First-principles data

We ran r²SCAN+rVV10 on the etch step *RuF + *F → RuF2(g) (the Ru is an adatom, and takes F from the terrace) on (110) RuAl with 4.0 F nm⁻² on its terrace (periodic surface cell, 1.00 nm² in area) (remark: not checked against measurements; r2SCAN+rVV10's magnetism here may be an artefact; the open-shell product is less sure) and found that its energy change of reaction through to fully separated products is 4.51 eV and its E_des of the product from its lowest-energy adsorbed state found is 4.38 eV.

We ran ωB97M-V//ωB97X-D3(BJ) on the gas-phase formation of Ru(OH)₃F₂ and HF from Ru(OH)₂F₃ and H₂O by protonolysis and found that its ratio of the Eckart tunneling-corrected to the uncorrected rate constant for the highest TS at 100 °C is 1.4, its ratio of the Eckart tunneling-corrected to the uncorrected rate constant for the highest TS at 200 °C is 1.3, its ratio of the Eckart tunneling-corrected to the uncorrected rate constant for the highest TS at 300 °C is 1.2 and its ratio of the Eckart tunneling-corrected to the uncorrected rate constant for the highest TS at 400 °C is 1.1.